Calculated properties

We ran r²SCAN+U on Mg2CrO2(BO3) (Pbam, No. 55) and found that its electric field gradient Vzz at Cr is 4.03 ×10²¹ V/m², its Cr-site field-gradient asymmetry parameter is 0.38, its magnitude of e²qQ/h at the Cr site is 14.6 MHz, its max. NQR freq. (Cr) is 7.48 MHz, its electric field gradient Vzz at B is 2.72 ×10²¹ V/m² and its B-site field-gradient asymmetry parameter is 0.12.